Simulation summary

According to SevenNet-0+D3(BJ) (machine-learned potential), half-Heusler TiPdGe (remark: without LO-TO splitting) has a maximum zone-center phonon frequency (no LO-TO splitting) of 202 1/cm.
At the DFT-PBEsol level, CsClF6 (R-3m, No. 166) (ε = +2% along [11-20], all other strain components zero) (remark: without LO-TO splitting) shows a maximum zone-center phonon frequency (no LO-TO splitting) of 603 1/cm.
At the DFT-PBEsol level, VNbMo6 (P4/mmm) (remark: without LO-TO splitting) shows a maximum zone-center phonon frequency (no LO-TO splitting) of 282 1/cm.
According to r2SCAN+D3(BJ), LaAuOSe (P4/nmm, No. 129) (remark: without LO-TO splitting) has a maximum zone-center phonon frequency (no LO-TO splitting) of 428 1/cm.
According to DFT-PBEsol, Na2Cu2SeTe (P-6m2, No. 187) (remark: without LO-TO splitting) has a maximum zone-center phonon frequency (no LO-TO splitting) of 235 1/cm.
According to MACE-MPA-0 (machine-learned potential), Mg2HfZr7Zn2 (I4mm, No. 107) (ε = +3% along [001], all other strain components zero) (remark: without LO-TO splitting) has a maximum zone-center phonon frequency (no LO-TO splitting) of 220 1/cm.
According to DFT-PBEsol, BeCd2S2Se (I-4m2, No. 119) (remark: without LO-TO splitting) has a maximum zone-center phonon frequency (no LO-TO splitting) of 501 1/cm.
According to HISS+SOC, MgSb2O6 (C2/m, No. 12) (remark: without LO-TO splitting) has a maximum zone-center phonon frequency (no LO-TO splitting) of 861 1/cm.